4H-SiC with an a-Ge0.6Mg0.4O1.6 overlayer was studied in r²SCAN with hybrid band edges (remark: a learned potential made the glass; this method failed a lab check: barrier for electrons), where its electron barrier equals 0.125 eV.